1. cubic tin germanide (SnGe) (F-43m, cubic), (210) facet: r²SCAN+rVV10 surface energy γ 0.98 J/m^2
2. orthorhombic CuGaSeS(110) slab (I212121, orthorhombic): r²SCAN+rVV10 electron affinity (semilocal DFT) 4.29 eV, ionization energy (IE) calculated with a semilocal XC functional 5.23 eV
3. beta-copper tetraborate: r²SCAN+U+rVV10 theoretical density 4.10 g/cm³, energy above the lowest-energy combination of other phases 6 meV/atom
4. SrCu4Zn8 (I4/mmm): r²SCAN+rVV10 theoretical density 7.54 g/cm³, energy above the lowest-energy combination of other phases 48 meV/atom, atomisation energy per atom 2.60 eV/atom, density of states at the Fermi energy 0.39 per eV per atom
5. PuGe3 (Pm-3m), dilute Ga solute: r2SCAN ΔH_sol(Ga) -0.35 eV, dissolution energy of gallium at saturation -0.11 eV, volume change per Ga solute atom 0.1 Å³, change in heat of solution ΔH_sol on going from the elemental reference to saturation 0.24 eV
6. orthorhombic SiTe (silicon monotelluride) (Pnma, orthorhombic): r²SCAN+D4 formation energy per atom 0.26 eV/atom
7. triclinic Sc5C2Br9 (P-1, triclinic): r2SCAN net spin moment 0.00 Bohr magnetons per atom
8. tetragonal Cs4SeBr2 (I41/amd, tetragonal): r²SCAN+rVV10 V/N 47.9 Å3/atom
9. MnVO3-II: r²SCAN+U net spin moment 0.00 Bohr magnetons per atom
10. tetragonal Mn-Ni-Al compound MnNi6Al(112) slab (P4/mmm, tetragonal): r2SCAN (remark: on (112), next to Mn and Ni) dissociative chemisorption energy of H2S with fragments on neighbouring sites at the r²SCAN level -2.38 eV
11. Ag2HgGeSe4 (I-42m), (001) surface: the study of adsorption in HSE06+D4 (starting from r²SCAN+rVV10's structures) energy of adsorption of CO from the D4-corrected HSE06 hybrid functional -0.23 eV
12. rhombohedral zirconium tantalum carbide (ZrTa2C2) (R-3m, rhombohedral): r2SCAN theoretical density 11.73 g/cm³, energy above the lowest-energy combination of other phases -9 meV/atom, atomisation energy per atom 8.20 eV/atom, density of states at the Fermi energy 0.19 per eV per atom
13. dolomite-type SrSn(BO3)2(10-17) slab (R-3, rhombohedral): r2SCAN surface energy γ 0.96 J/m^2
14. tetragonal magnesium iron iridium boride (Mg2FeIr5B2) (P4/mbm, tetragonal), (110) facet: r2SCAN Ead of H using r²SCAN -0.94 eV, r²SCAN adsorption energy of CO -1.734 eV, ΔE(H*) − ΔE(CO*) computed with r2SCAN 0.79 eV
15. trigonal Tb-Rh-In compound TbRh3In2 (P-3m1, trigonal): r2SCAN formation energy per atom -0.73 eV/atom
16. Ta2S3 (P21/m): r²SCAN+rVV10 modulus of rigidity 56 GPa, Young's modulus E 144 GPa